Calculated properties

With r²SCAN, we obtain for one monolayer of Ge$_2$SSe in the SnS structure type, oriented with Ge,S above and Ge,Se below (relaxed from a polar start) (remark: not checked against measurements) a lattice parameter (armchair) of 4.749 Å, an a$_{zigzag}$ of 3.640 Å, a height difference h between the uppermost and lowermost atomic planes of 2.61 Å, a polar displacement of the metal atoms along the armchair direction of 0.706 Å, an in-plane P_2D of 536 pC/m and an electric potential of the vacuum above relative to the vacuum below of 0.001 V.